First-principles data

anatase (TiO$_2$), substitutional fluorine on the oxygen site adjacent to substitutional yttrium on the titanium site, charge +1, spin 1/2, about C2v symmetry; hybrid DFT (HSE06) (remark: a lower, rearranged state exists); net spin on all the F atoms: 0.00 electrons; net spin on all the O atoms: 1.05 electrons; net spin on all the Ti atoms: -0.05 electrons; net spin on all the Y atoms: 0.00 electrons
monoclinic ZrO$_2$, substitutional niobium on the zirconium site adjacent to fluorine in an interstitial position, charge -1, spin 1/2, about C1 symmetry; hybrid DFT (HSE06); net spin on all the F atoms: 0.00 electrons; net spin on all the Nb atoms: 0.77 electrons; net spin on all the O atoms: 0.19 electrons; net spin on all the Zr atoms: 0.04 electrons
hexagonal La$_2$O$_3$ [P$\bar{3}$m1, #164], substitutional fluorine on the oxygen site adjacent to an oxygen vacancy, charge -2, spin 3/2, on the O site with 6 La at a mean 2.73 Å and the O site with 4 La at a mean 2.39 Å, about Cs symmetry; hybrid DFT (HSE06) (remark: the ground state is unsure); net spin on all the F atoms: 0.08 electrons; net spin on all the La atoms: 1.89 electrons; net spin on all the O atoms: 1.03 electrons